InGaZnO4 in the amorphous state, O atom (bonded to 1 Ga and 2 Zn at 1.80 to 1.98 Å), pristine, quenched model 8 / DFT (r2SCAN) (remark: such values missed their lab check; a learned potential made the glass) / ¹⁷O quadrupolar coupling constant C_Q: 4.54 MHz / quadrupolar asymmetry parameter η_Q: 0.67